DFT results

Formula, Symmetry, Method, Mean Cu-site bond distance (CN = 10) [Å]
monoclinic Pt10CuNi, "P2/m, No. 10", r²SCAN, 2.677
monoclinic Cu2InGa4, "C2/m, No. 12", GGA-PBEsol, 2.757